DFT results

zircon lutetium orthovanadate; DFT-r2SCAN; size of the V NMR quadrupolar coupling CQ 4.59 MHz; highest zero-field quadrupole resonance frequency of the V nuclei 0.984 MHz; principal component of the electric field gradient at the oxygen site 2.00 ×10²¹ V/m²; (Vxx − Vyy)/Vzz at the O site 0.93; size of the O NMR quadrupolar coupling CQ 1.24 MHz; highest zero-field quadrupole resonance frequency of the O nuclei 0.331 MHz
LaNbGa [P4/nmm]; DFT-r2SCAN; size of the Nb NMR quadrupolar coupling CQ 15.4 MHz; highest zero-field quadrupole resonance frequency of the Nb nuclei 2.57 MHz; principal component of the electric field gradient at the gallium site -1.59 ×10²¹ V/m²; (Vxx − Vyy)/Vzz at the Ga site 0.00; size of the Ga NMR quadrupolar coupling CQ 6.59 MHz; highest zero-field quadrupole resonance frequency of the Ga nuclei 3.30 MHz
BaMg₂Ag [Cmcm]; DFT-r2SCAN; size of the Mg NMR quadrupolar coupling CQ 4.52 MHz; highest zero-field quadrupole resonance frequency of the Mg nuclei 1.26 MHz; principal component of the electric field gradient at the silver site 11.1 ×10²¹ V/m²; (Vxx − Vyy)/Vzz at the Ag site 0.47
V₂Ni₅Ru [Pbam]; DFT-r2SCAN; size of the Ru NMR quadrupolar coupling CQ 74.9 MHz; highest zero-field quadrupole resonance frequency of the Ru nuclei 22.4 MHz
BaSr₂(AsO₄)₂ [R-3m]; DFT-r2SCAN; size of the Sr NMR quadrupolar coupling CQ 37.5 MHz; highest zero-field quadrupole resonance frequency of the Sr nuclei 6.26 MHz; principal component of the electric field gradient at the arsenic site -1.18 ×10²¹ V/m²; (Vxx − Vyy)/Vzz at the As site 0.00; size of the As NMR quadrupolar coupling CQ 8.88 MHz; highest zero-field quadrupole resonance frequency of the As nuclei 4.44 MHz
C₉H₅CrNO₄ [P2₁/c]; r²SCAN+rVV10; size of the Cr NMR quadrupolar coupling CQ 14.7 MHz; highest zero-field quadrupole resonance frequency of the Cr nuclei 7.93 MHz
Ca₂MnGa₃ [P6₃/mmc]; DFT-r2SCAN; size of the Mn NMR quadrupolar coupling CQ 13.7 MHz; highest zero-field quadrupole resonance frequency of the Mn nuclei 4.11 MHz; principal component of the electric field gradient at the gallium site -8.67 ×10²¹ V/m²; (Vxx − Vyy)/Vzz at the Ga site 0.20; size of the Ga NMR quadrupolar coupling CQ 35.8 MHz; highest zero-field quadrupole resonance frequency of the Ga nuclei 18.0 MHz
Bi2InNbO7 [Imma]; DFT-r2SCAN; size of the Nb NMR quadrupolar coupling CQ 63.8 MHz; highest zero-field quadrupole resonance frequency of the Nb nuclei 10.6 MHz
BaSbAs [Amm2]; r²SCAN+rVV10; size of the As NMR quadrupolar coupling CQ 198 MHz; highest zero-field quadrupole resonance frequency of the As nuclei 103 MHz
Nb₂VFe₅B₂ [P4/mbm]; DFT-r2SCAN; size of the V NMR quadrupolar coupling CQ 1.43 MHz; highest zero-field quadrupole resonance frequency of the V nuclei 0.306 MHz; principal component of the electric field gradient at the boron site -0.21 ×10²¹ V/m²; (Vxx − Vyy)/Vzz at the B site 0.68; size of the B NMR quadrupolar coupling CQ 0.211 MHz; highest zero-field quadrupole resonance frequency of the B nuclei 0.113 MHz
RbHC4O4Cl6 [C2/c]; r²SCAN+rVV10; size of the H NMR quadrupolar coupling CQ 0.023 MHz; highest zero-field quadrupole resonance frequency of the H nuclei 0.022 MHz
BiInSn₂Te₅ [Cmc2₁]; r²SCAN+rVV10; size of the In NMR quadrupolar coupling CQ 84.7 MHz; highest zero-field quadrupole resonance frequency of the In nuclei 13.5 MHz
Co2Ni9Ga [P4/mmm]; DFT-r2SCAN; size of the Ga NMR quadrupolar coupling CQ 0.526 MHz; highest zero-field quadrupole resonance frequency of the Ga nuclei 0.263 MHz
C14H18Br4GeN2 [C2/m]; r²SCAN+rVV10; size of the Ge NMR quadrupolar coupling CQ 10.6 MHz; highest zero-field quadrupole resonance frequency of the Ge nuclei 1.75 MHz; principal component of the electric field gradient at the bromine site 45.9 ×10²¹ V/m²; (Vxx − Vyy)/Vzz at the Br site 0.10; size of the Br NMR quadrupolar coupling CQ 343 MHz; highest zero-field quadrupole resonance frequency of the Br nuclei 172 MHz
Ca₂Mg₆Ge₃ [P-62m]; DFT-r2SCAN; size of the Ge NMR quadrupolar coupling CQ 21.4 MHz; highest zero-field quadrupole resonance frequency of the Ge nuclei 3.46 MHz
RbNbS₃ [Cmc2₁]; r²SCAN+rVV10; size of the Nb NMR quadrupolar coupling CQ 66.4 MHz; highest zero-field quadrupole resonance frequency of the Nb nuclei 11.1 MHz